The (010) surface of Rh3CuZn2 (space group Cmmm) (6.3 Å film) was studied in HISS, where its density of states within about 0.2 eV of the Fermi energy equals 0.410 states/eV per atom. Within BLYP, the (110) facet of CuPtSb (space group F-43m, #216) (t_film = 12.9 Å) is found to have a density of states within about 0.2 eV of the Fermi energy of 0.492 states/eV per atom. The (100) facet of NiAu5 (space group C2/m, #12) (t_film = 13.1 Å) was studied in r²SCAN, where its density of states within about 0.2 eV of the Fermi energy equals 0.484 states/eV per atom. Within GGA-PBEsol, Y2RuNi (space group Fm-3m, #225) is found to have a density of states within about 0.2 eV of the Fermi energy of 0.563 states/eV per atom and a Fermi-surface average of vF of 4.015 10⁵ m/s. Within vdW-DF3-opt2, a thin (100)-oriented layer of BaMg2Ge2 (roughly 9 angstroms thick) is found to have a density of states within about 0.2 eV of the Fermi energy of 0.307 states/eV per atom. Within r²SCAN, the (100) facet of Ta2Mo (space group P4/nmm, #129) (t_film = 8.0 Å) is found to have a density of states within about 0.2 eV of the Fermi energy of 0.999 states/eV per atom. Nb4N5 (space group I4/m) was studied in HISS+SOC, where its density of states within about 0.2 eV of the Fermi energy equals 0.144 states/eV per atom. The (111) facet of Mn3Ir (space group Pm-3m, #221) (t_film = 6.2 Å) was studied in rev-vdW-DF2 (remark: doubtful), where its density of states within about 0.2 eV of the Fermi energy equals 1.068 states/eV per atom and its DOS spin polarization near EF equals 0.79 %. The (110) surface of TiTaNbRu3 (space group P4mm) (8.6 Å film) was studied in HSE03 (remark: doubtful), where its density of states within about 0.2 eV of the Fermi energy equals 0.719 states/eV per atom. Within GGA-PBEsol, the (10-10) facet of CrRhAs (space group P-62m, #189) (t_film = 11.1 Å) (remark: not the ground state) is found to have a density of states within about 0.2 eV of the Fermi energy of 0.849 states/eV per atom, a DOS spin polarization near EF of 41.73 % and a max. atomic spin moment ms of 3.315 μ_B. The (001) facet of Pt8In (space group I4/mmm, #139) (t_film = 3.9 Å) was studied in mBEEF, where its density of states within about 0.2 eV of the Fermi energy equals 1.208 states/eV per atom. The (001) facet of FeCoNi (space group Pnma, #62) (t_film = 11.2 Å) was studied in r²SCAN, where its density of states within about 0.2 eV of the Fermi energy equals 0.566 states/eV per atom. The (100) facet of Ca2Ir2Ga (space group Immm, #71) (t_film = 8.0 Å) was studied in LDA, where its density of states within about 0.2 eV of the Fermi energy equals 0.751 states/eV per atom. Within rVV10, a two-dimensional crystal of WSnS4 (space group Cm, #8) (3-layer slab) is found to have a density of states within about 0.2 eV of the Fermi energy of 0.344 states/eV per atom. Within HSE, a thin (11-20)-oriented layer of MoRuGe (approximately 8 Å thick, indexed in the ordered unit cell, with Co on the outermost Ru sites) is found to have a density of states within about 0.2 eV of the Fermi energy of 0.311 states/eV per atom. A two-dimensional crystal of Hf2TaSe6 (space group R-3, #148) (1-layer slab) was studied in r2SCAN+D3(BJ) (remark: doubtful), where its density of states within about 0.2 eV of the Fermi energy equals 0.428 states/eV per atom.